First-principles data

DFT (PBEsol) predicts that CoFe in Imma has a net magnetization of 2.08 Bohr magnetons per atom. Experiment gives CoFe (ordered CsCl type, Pm-3m) a saturation moment per atom of 2.5 μB (298 K, atomically ordered, approximate value).

optB88-vdW gives Li₂TiO₃ in C2/c ((001) biaxial strain, ε∥ = -2.4%, ε⊥ = 0) a calculated bandgap of 2.50 eV.

r2SCAN meta-GGA predicts that a nanosheet of TiPS₃ (remark: doubtful) has an E_vac − EF of 4.13 eV.

DFT-LDA predicts that Ba₂ScGaO₄F₂ in I4/mmm ((110) biaxial strain, ε = +0.5%) has an average volume per atom of 13.1 Å³/atom.

DFT (PBE) predicts that Pt3Cd3SnSb in Pm (+2% biaxial strain in the (100) plane, other dimensions held) has an E_strain of 8.066 meV per atom and a mean in-plane stress (negative in compression) of 3.099 GPa.

DFT (PBE) predicts that Ba2ScTaO6 in P4/mmm (+1% biaxial strain in the (110) plane) has an a-axis lattice constant of 4.148 angstrom, a cell parameter along the c axis of 8.507 angstrom, a crystal density of 6.769 g/cm3, a ⟨dNN⟩ of 2.198 angstrom, a shortest center-to-vertex distance in the O coordination polyhedron of 1.972 angstrom and a maximum first-shell O–neighbour separation r_max of 2.074 angstrom.

HSE06 hybrid DFT predicts that LaLuTa₂O₈ in P2 (cell parameters taken from YLuTa₂O₈) has a calculated bandgap of 5.57 eV.

r2SCAN meta-GGA predicts that ZrTiO4 in Cmmm (+1% biaxial strain in the (001) plane) has a hole eff. mass (directional harmonic avg.) of 2.238 m0.

DFT (PBE) predicts that Li₂TaAsO₆ in R3 has a calculated bandgap of 2.72 eV.

PET-MAD-S 1.6 (machine-learned potential) gives Sc₃In₂AlN₆ in P3m1 a B0 of 145 GPa.

MACE-MPA-0 (machine-learned potential) gives Zr₂Ti₂CN₃ in R-3m a B0 of 258 GPa.

r2SCAN meta-GGA gives GeSi4C5 in Imm2 (on the lattice of SnSi4C5) (remark: doubtful) a me* of 0.30 m0.

revTPSS predicts that IrPt in Pm-3m has an average volume per atom of 14.8 Å³/atom.

r2SCAN meta-GGA gives HfNbCN in R3m (uniaxial [1-100] strain of -3%) an a-axis lattice constant of 3.116 angstrom, a cell parameter along the c axis of 15.84 angstrom, a crystal density of 10.92 g/cm3, a ⟨dNN⟩ of 2.212 angstrom, a shortest center-to-vertex distance in the N coordination polyhedron of 2.238 angstrom and a maximum first-shell N–neighbour separation r_max of 2.292 angstrom.

r2SCAN meta-GGA gives Y₃Sc₄N₇ in R-3m (R-3m ordered phase, 29% dissimilar pairs) an average volume per atom of 12.8 Å³/atom.

DFT-LDA predicts that Li₂HfO₃ in C2/m has a static k value of 16.3.

DFT (PBEsol) gives In₂GaAlO₄ in P-31m a DOS near EF (about ±0.4 eV) of 0.035 states/eV per atom and an energy relative to the P-3m1 ordering of -3.002 meV per atom.

DFT (PBEsol) predicts that Sr2HfTiO6 in I4/m (remark: without LO-TO splitting) has a top zone-centre optical mode of 817 1/cm.

DFT (PBE) predicts that BaSrHf₂O₆ in P4/mmm (uniaxial [110] strain of -1%) has a me* of 0.48 m0.

DFT (PBE) predicts that Ca₂In₂O₅ in Ima2 ((001) biaxial strain, ε = -0.5%) has a maximum first-shell In–neighbour separation r_max of 2.272 angstrom and a strain perpendicular to the (001) plane of 0.343 %.

r2SCAN meta-GGA predicts that Ge₁₁C in P3m1 has a crystal density of 5.320 g/cm3, a ⟨dNN⟩ of 2.338 angstrom, an a-axis lattice constant of 3.908 angstrom, a cell parameter along the c axis of 19.14 angstrom and an average C-site bond length (4 nearest neighbors) of 2.241 angstrom.

DFT (PBEsol) predicts that InGa₂AlP₄ in Cm has an enthalpy of formation of -0.37 eV/atom.

DFT (PBEsol) gives Mg₂HgIn₂Ga in Pm an average volume per atom of 21.8 Å³/atom.

WC gives CoAg in R-3m (AFM, alternating (10-11) planes) a DOS near EF (about ±0.4 eV) of 1.541 states/eV per atom, a max. atomic spin moment ms of 1.564 μ_B and an energy difference ΔE relative to the calculation started from ferromagnetic (FM) order of 182.9 meV per Co atom.

DFT (PBE) gives MgZn₇Te₈ in Pm a me* of 0.10 m0.

SevenNet-l3i5 (machine-learned potential) gives Ba₂ZrSnO₆ in Fm-3m (strained +1.2% in shear between [001] and [110]) an E_strain of 0.570 meV per atom and a τ of 1.015 GPa.

PET-MAD-S 1.6 (machine-learned potential) gives BAlP₂ in P3m1 a B0 of 96 GPa.

DFT (PBE) gives Mg₂HgSn₂S₅ in I4/mmm (remark: doubtful) a DOS near EF (about ±0.2 eV) of 0.184 states/eV per atom.

SevenNet-0 (machine-learned potential) predicts that Hf3Mo3C2N4 in P-3m1 has an average volume per atom of 11.4 Å³/atom.

PET-OMAD-S (machine-learned potential) predicts that TiSi3O8 in Cmmm (-1.6% biaxial strain in the (100) plane) has an average volume per atom of 8.3 Å³/atom.

DFT (PBE) predicts that CaFeGa in P-3m1 has an enthalpy of formation of 0.01 eV/atom.

DFT (PBE) predicts that B2 RuSi has a B0 of 253 GPa.